According to DFT (LDA), phosphonium bromide (PH4Br) (P4/nmm) has a calculated smallest valence-to-conduction band gap at the same k-point of 3.932 eV. According to HISS, BaLi2S4Si (I-42m) (keeping the Li2RaSiS4 lattice) has a calculated smallest valence-to-conduction band gap at the same k-point of 4.172 eV. According to DD-PBE0, HfK2PbTe4 (P2/m) has a calculated smallest valence-to-conduction band gap at the same k-point of 1.001 eV. According to r2SCAN+rVV10, HfS2Se2Zr (Cm) (ε_[010] = +1%, uniaxial) has a calculated smallest valence-to-conduction band gap at the same k-point of 0.968 eV.